First-principles data

When Cl on O's site in La2O2(O2) (space group C2/m) (site 4i at 0.43 0 0.57) is calculated with r²SCAN with HSE06 band edges, the zero-phonon transition energy for electron capture by the q = 0 defect is 3.52 eV, the Franck–Condon shift for electron capture at charge 0 is 1.29 eV, the ⟨ħω⟩ (e⁻ capture, initial q = 0) is 55 meV, the lower bound on the electron–phonon coupling strength (Huang–Rhys S) for electron capture at defect charge 0 is 23.5, the classical barrier height E_b for radiationless electron capture at defect charge 0 is 0.96 eV and the vertical emission energy for radiative electron capture by the 0 state is 2.23 eV. We ran r²SCAN on a Bi2SnZr6(10-10) slab (space group #189) (Zr termination above Bi) and found that its vertical relaxation of surface zirconium (negative towards the centre of the slab) is -0.33 Å.